Simulation summary

- P42/nmc tetragonal ZrO2, Ba on 3.12% of cation sites, compensating O vacancies on 1.56% of O sites, clamped to the polar phase's (001) plane at -1% biaxial strain, in its own lowest orientation, one quasi-random Zr31BaO63 cell: r2SCAN+rVV10 (remark: this method missed its lab check; linear only in small fields) average low-frequency dielectric constant at constant strain 47.5, out-of-plane static dielectric constant (constant strain, c axis in plane) 61.3, smallest eigenvalue of the static ε_r tensor at zero strain change 20.6, middle principal static relative permittivity at fixed strain 52.7, highest principal component of the static clamped-strain permittivity 69.1
- P42/nmc tetragonal ZrO2, Ca on 3.12% of cation sites, compensating O vacancies on 1.56% of O sites, clamped to the polar phase's (001) plane at -3% biaxial strain, in its own lowest orientation, one quasi-random Zr31CaO63 cell: r2SCAN+rVV10 (remark: this method missed its lab check) average low-frequency dielectric constant at constant strain 36.9, static dielectric constant ε_33 along the film normal (fixed strain, 4-fold axis along the normal) 19.0, smallest eigenvalue of the static ε_r tensor at zero strain change 19.0, middle principal static relative permittivity at fixed strain 41.2, highest principal component of the static clamped-strain permittivity 50.5
- polar orthorhombic (Pca21) Hf0.5Zr0.5O2 with Se on 3.12% of the anion sites, stress-free, one quasi-random Hf16Zr16O62Se2 cell: LDA average low-frequency dielectric constant at constant strain 25.0, static dielectric constant along the long a axis at fixed strain 21.8, clamped static relative permittivity along b 25.9, clamped static relative permittivity along the polar axis c 27.3
- polar orthorhombic (Pca21) Hf0.5Zr0.5O2 with La on 6.25% of the cation sites, Sc on 6.25% of the cation sites and compensating vacancies on 3.12% of the O sites, stress-free, one quasi-random Hf14Zr14La2Sc2O62 cell: r2SCAN (remark: the polar phase is strongly distorted) average low-frequency dielectric constant at constant strain 26.4, static dielectric constant along the long a axis at fixed strain 21.9, clamped static relative permittivity along b 27.2, clamped static relative permittivity along the polar axis c 30.1
- monoclinic (P21/c) HfO2 with Y on 18.8% of the cation sites and compensating vacancies on 4.69% of the O sites, stress-free, one quasi-random Hf26Y6O61 cell: PBEsol average low-frequency dielectric constant at constant strain 17.5, smallest eigenvalue of the static ε_r tensor at zero strain change 15.6, middle principal static relative permittivity at fixed strain 18.0, highest principal component of the static clamped-strain permittivity 19.0
- perovskite phase of BaTiO3, (111) film at -2% biaxial strain, space group R3m, pseudocubic axes a ≤ b ≤ c, single domain at 0 K and fixed strain: PBEsol (remark: the same calculation in r2SCAN+rVV10 missed its lab check; functionals disagree over twofold along one direction; the cell is polar, so this may be a frozen ferroelectric's response) avg. static dielectric constant κ 73.9, zero-frequency dielectric constant for E ⊥ film plane 55.2, static relative permittivity along the a axis 73.3, total (electronic + ionic) dielectric constant along b 73.3, static permittivity ε_c 74.9
- tetragonal (P42/nmc) Hf0.25Zr0.75O2 with Ge on 3.12% of the cation sites, stress-free, one quasi-random Zr24Hf7GeO64 cell: r2SCAN (remark: the same calculation in r2SCAN+rVV10 missed its lab check) average low-frequency dielectric constant at constant strain 55.7, smallest eigenvalue of the static ε_r tensor at zero strain change 18.4, middle principal static relative permittivity at fixed strain 73.5, highest principal component of the static clamped-strain permittivity 75.0
- monoclinic P21/c ZrO2 doped with 6.25% Si on the cation sites, clamped to the polar phase's (111) plane at 0% biaxial strain, in its own lowest orientation, one quasi-random Zr30Si2O64 cell: r2SCAN+rVV10 (remark: not checked against measurements; the monoclinic phase is strongly distorted) average low-frequency dielectric constant at constant strain 26.5, static permittivity normal to the film at fixed strain, with its long axis at about 55° to the film's normal, its twofold axis at about 55° to the film's normal and the normal within its acute angle 22.2, average high-frequency dielectric constant ε_∞ 4.76, smallest eigenvalue of the static ε_r tensor at zero strain change 17.6, middle principal static relative permittivity at fixed strain 24.7, highest principal component of the static clamped-strain permittivity 37.3
- P42/nmc tetragonal ZrO2, Sr on 6.25% of cation sites, compensating O vacancies on 3.12% of O sites, clamped to the polar phase's (001) plane at 0% biaxial strain, in its own lowest orientation, one quasi-random Zr30Sr2O62 cell: PBEsol (remark: the same calculation in r2SCAN+rVV10 missed its lab check; the tetragonal cell is distorted, and is tetragonal only on average) average low-frequency dielectric constant at constant strain 36.7, out-of-plane static dielectric constant (constant strain, c axis in plane) 40.9, smallest eigenvalue of the static ε_r tensor at zero strain change 24.5, middle principal static relative permittivity at fixed strain 35.5, highest principal component of the static clamped-strain permittivity 50.0
- Hf0.5Zr0.5O2:Co (Pca2₁, 3.12% cation-site substitution, 1.56% of O sites vacant for charge balance), stress-free, one quasi-random Zr16Hf15CoO63 cell: r2SCAN average low-frequency dielectric constant at constant strain 23.6, static dielectric constant along the long a axis at fixed strain 20.5, clamped static relative permittivity along b 25.2, clamped static relative permittivity along the polar axis c 25.2
- rutile TiO2 with 2 Gd for Ti and 1 O vacancy in 16 formula units, lowest arrangement found, stress-free, space group P1, the ideal rutile cell's axes a ≤ b, single domain at 0 K and fixed strain: PBEsol (remark: the same calculation in r2SCAN+rVV10 missed its lab check; the rutile cell is partly reconstructed; the rutile cell can't hold a distortion that may lower it; the cell is polar, so this may be a frozen ferroelectric's response; undoped rutile TiO2 comes out much too soft) avg. static dielectric constant κ 81.5, static relative permittivity along the a axis 70.2, total (electronic + ionic) dielectric constant along b 58.8, static permittivity ε_c 116
- ZrO2 in the polar orthorhombic (Pca2₁) phase with anion-site N (3.12%) and compensating vacancies on 1.56% of the O sites, (001) film at -2% biaxial strain, Zr32O61N2 cell: LDA (remark: not checked against measurements) average low-frequency dielectric constant at constant strain 23.5, film k value (static, out-of-plane, fixed strain) 26.4, average high-frequency dielectric constant ε_∞ 5.60, static dielectric constant along the long a axis at fixed strain 20.1, clamped static relative permittivity along b 24.0, clamped static relative permittivity along the polar axis c 26.4
- P42/nmc tetragonal ZrO2, Mg on 3.12% of cation sites, compensating O vacancies on 1.56% of O sites, clamped to the polar phase's (111) plane at 0% biaxial strain, in its own lowest orientation, one quasi-random Zr31MgO63 cell: LDA (remark: the same calculation in r2SCAN+rVV10 missed its lab check) average low-frequency dielectric constant at constant strain 39.7, out-of-plane static dielectric constant (constant strain, fourfold axis ~55° from the surface normal) 38.2, smallest eigenvalue of the static ε_r tensor at zero strain change 20.8, middle principal static relative permittivity at fixed strain 48.6, highest principal component of the static clamped-strain permittivity 49.8
- a (111) superlattice of perovskite SrTiO3 and CaZrO3, 3 and 1 cation planes in turn, stress-free, space group R3, pseudocubic axes a ≤ b ≤ c, single domain at 0 K and fixed strain: LDA (remark: the same calculation in r2SCAN+rVV10 missed its lab check; the cell is polar, so this may be a frozen ferroelectric's response; omits the quantum motion that keeps real SrTiO3 non-polar) avg. static dielectric constant κ 62.7, total (electronic + ionic) out-of-plane dielectric constant 61.5, static relative permittivity along the a axis 62.3, total (electronic + ionic) dielectric constant along b 62.5, static permittivity ε_c 63.1
- monoclinic Hf0.5Zr0.5O2 (P21/c), clamped to the polar phase's (001) plane at +1% biaxial strain, in its own lowest orientation, one quasi-random Hf16Zr16O64 cell: PBEsol (remark: not checked against measurements) average low-frequency dielectric constant at constant strain 20.1, static κ normal to the film at fixed strain, long axis out-of-plane, 2-fold axis in-plane 16.4, average high-frequency dielectric constant ε_∞ 5.16, smallest eigenvalue of the static ε_r tensor at zero strain change 16.2, middle principal static relative permittivity at fixed strain 21.6, highest principal component of the static clamped-strain permittivity 22.6
- HfO2:Gd (12.5 cat%) in the monoclinic P21/c phase with compensating V_O on 3.12% of sites, clamped to the polar phase's (111) plane at +2% biaxial strain, in its own lowest orientation, one quasi-random Hf28Gd4O62 cell: LDA (remark: not checked against measurements) average low-frequency dielectric constant at constant strain 18.2, static κ normal to the film at fixed strain, with the long axis about 55° and the 2-fold axis about 55° off the film normal and the normal in the obtuse angle 18.6, average high-frequency dielectric constant ε_∞ 5.01, smallest eigenvalue of the static ε_r tensor at zero strain change 15.9, middle principal static relative permittivity at fixed strain 18.8, highest principal component of the static clamped-strain permittivity 19.9
- 12.5 cat% Al-doped polar orthorhombic HfO2 (Pca21) with charge-compensating vacancies on 3.12% of the oxygen sites and dopants sequentially filling neighboring cation layers perpendicular to the c axis, stress-free, Hf28Al4O62 cell: PBEsol average low-frequency dielectric constant at constant strain 22.9, static dielectric constant along the long a axis at fixed strain 19.7, clamped static relative permittivity along b 25.1, clamped static relative permittivity along the polar axis c 23.9
- NaCl-type MgO with 4 Be substituted for Mg per 16 formula units, one quasi-random cell, (001) film at -2% biaxial strain, space group P1, pseudocubic axes a ≤ b, single domain at 0 K and fixed strain: r2SCAN+rVV10 with PBEsol's Born charges and ε∞ (remark: this method missed its lab check; r2SCAN+rVV10 misses the rise in permittivity seen in real (Be,Mg)O films) avg. static dielectric constant κ 9.80, zero-frequency dielectric constant for E ⊥ film plane 11.8, static relative permittivity along the a axis 8.45, total (electronic + ionic) dielectric constant along b 9.08, static permittivity ε_c 11.9
- polar orthorhombic (Pca21) ZrO2 with In on 12.5% of the cation sites and Nb on 12.5% of the cation sites, stress-free, one quasi-random Zr24In4Nb4O64 cell: LDA average low-frequency dielectric constant at constant strain 25.8, static dielectric constant along the long a axis at fixed strain 22.5, clamped static relative permittivity along b 28.0, clamped static relative permittivity along the polar axis c 26.9
- monoclinic P21/c HfO2 doped with 6.25% Ti on the cation sites, clamped to the polar phase's (001) plane at +1% biaxial strain, in its own lowest orientation, one quasi-random Hf30Ti2O64 cell: r2SCAN (remark: not checked against measurements) average low-frequency dielectric constant at constant strain 19.7, static κ normal to the film at fixed strain, long axis out-of-plane, 2-fold axis in-plane 16.2, average high-frequency dielectric constant ε_∞ 4.70, smallest eigenvalue of the static ε_r tensor at zero strain change 15.7, middle principal static relative permittivity at fixed strain 21.7, highest principal component of the static clamped-strain permittivity 21.8
- tetragonal (P42/nmc) ZrO2 with Ge on 9.38% of the cation sites, stress-free, one quasi-random Zr29Ge3O64 cell: PBEsol (remark: the same calculation in r2SCAN+rVV10 missed its lab check; the cell is held, and may deform if free) average low-frequency dielectric constant at constant strain 34.8, smallest eigenvalue of the static ε_r tensor at zero strain change 24.0, middle principal static relative permittivity at fixed strain 37.4, highest principal component of the static clamped-strain permittivity 43.0
- polar orthorhombic (Pca21) ZrO2 with Gd on 3.12% of the cation sites and F on 1.56% of the anion sites, stress-free, one quasi-random Zr31GdO63F cell: r2SCAN average low-frequency dielectric constant at constant strain 25.7, static dielectric constant along the long a axis at fixed strain 21.7, clamped static relative permittivity along b 27.7, clamped static relative permittivity along the polar axis c 27.7
- superlattice of alternating rutile TiO2 and HfO2 layers in the (001) orientation, 7 and 1 cation planes in turn, stress-free, space group Pmna, the ideal rutile cell's axes a ≤ b, single domain at 0 K and fixed strain: PBEsol (remark: the same calculation in r2SCAN+rVV10 missed its lab check; undoped rutile TiO2 comes out much too soft) avg. static dielectric constant κ 222, total (electronic + ionic) out-of-plane dielectric constant 338, static relative permittivity along the a axis 164, total (electronic + ionic) dielectric constant along b 164, static permittivity ε_c 338
- 8-formula-unit SrTiO3 perovskite supercell with 4 Ca substituted for Sr, one quasi-random cell, stress-free, space group Pmm2, pseudocubic axes a ≤ b ≤ c, single domain at 0 K and fixed strain: LDA (remark: the same calculation in r2SCAN+rVV10 missed its lab check; the perovskite cell's tilts and polarity may come from its cation order; a very soft mode makes the permittivity uncertain along one axis; the cell is polar, so this may be a frozen ferroelectric's response; omits the quantum motion that keeps real SrTiO3 non-polar) avg. static dielectric constant κ 163, static relative permittivity along the a axis 106, total (electronic + ionic) dielectric constant along b 341, static permittivity ε_c 42.2